{"compound": "BaY₂O₄", "space_group": "Pnma", "method": "DD-r2SCANH with spin-orbit coupling", "excess of the least direct gap over the band gap by DD-r2SCANH [eV]": 0.00}
{"compound": "CeOs₃B₂", "space_group": "P6/mmm", "method": "r²SCAN", "volume [Å³/atom]": 13}
{"compound": "hexagonal Nb₅Si₃", "method": "r²SCAN", "elongation of the equilibrium shape": 1, "flatness of the equilibrium shape": 1.26, "share of the equilibrium shape on its main form of face [%]": 29, "mean surface energy of the equilibrium shape [J/m²]": 2.22, "formation energy of a 5 nm particle [eV per atom]": -0.352, "sphericity of the equilibrium shape": 0.97}
{"compound": "SrO₂", "space_group": "I4/mmm", "method": "HSE06", "calculated band gap [eV]": 4.6}
{"compound": "DyAl3C3", "space_group": "P63/mmc", "method": "r²SCAN", "bulk modulus [GPa]": 169}
{"compound": "Bi₂InTe₄", "space_group": "R3̄m", "method": "LDA", "density [g/cm³]": 7.92, "energy above competing phases [meV/atom]": 18, "states at Fermi level [per eV per atom]": 0.53}
{"compound": "Si₂BAs", "space_group": "I4̄2d", "method": "r²SCAN", "volume [Å³/atom]": 16}
{"compound": "HfMoSi", "space_group": "Pnma", "method": "r2SCAN+rVV10", "bulk modulus [GPa]": 201}
{"compound": "sodalite-type Ca₄Al₆O₁₃", "system": "(100) face", "method": "r2SCAN+rVV10", "surface energy [J/m2]": 1.8}
{"compound": "Zn₃Te₂Se", "space_group": "Cc", "system": "Mg at an interstitial site", "method": "r2SCAN+rVV10", "volume that one added Mg atom takes up [Å³]": 29.2, "change of the cell's net moment with one Mg atom added [μB]": 0.00}
{"compound": "Ti6Si2B", "space_group": "P-62m", "system": "(21-31) surface", "method": "PBEsol", "surface energy [J/m2]": 2.6}
{"compound": "Ti₉In₃O₂", "space_group": "C2/m", "system": "(100) face", "method": "r²SCAN", "surface energy [J/m2]": 1.7}
{"compound": "Cu₂ZnGeTe₂S₂", "space_group": "C2", "system": "(100) face", "method": "r2SCAN+rVV10", "remark": "about 0.5 eV more on a face of like energy", "semilocal electron affinity [eV]": 4.23, "semilocal ionisation energy [eV]": 4.65}
{"compound": "Nb₅Ir", "space_group": "Cmmm", "method": "r²SCAN", "bulk modulus [GPa]": 212}
{"compound": "CuHg₂AlS₄", "space_group": "I4̄", "system": "gap: HSE06, wavelength: 589, thickness: 500", "method": "an independent-particle absorption spectrum (r2SCAN, shifted to HSE06's gap)", "calculated height of the onset of absorption above the band gap [eV]": 0.02, "refractive index at 589 nm": 2.85, "birefringence at 589 nm": 0.085}
{"compound": "orthorhombic BaTiO₃", "experiment": "BaTiO3 (tetragonal, P4mm): band gap 3.3 eV", "method": "HSE06", "calculated band gap [eV]": 3.8}